First-principles data

At the HSE06 on r2SCAN geometries level, an O atom (bonded to 3 In; 3.60 Å from the defect) at interstitial H (charge -1; as a hydroxyl; nearest metals Ga at 2.4 Å, In at 2.7 Å, Ga at 2.7 Å, In at 2.9 Å and Ga at 3.2 Å) in amorphous phase of InGaZnO<sub>4</sub> (3 K/ps quench) (remark: such values missed their lab check; a learned potential made the glass; it may ionize in a larger cell; metals trap two of the electrons, and in HSE06 such forms are almost never as stable as charge +1) shows a C_Q (e²qQ/h) of ¹⁷O of 5.55 MHz.